When tetragonal FePt2Ta (space group #139) (spins parallel) is calculated with DFT-r2SCAN, the spin polarisation near the Fermi level is -48.57 % and the largest single-site spin moment (m_max) is 2.859 Bohr magnetons.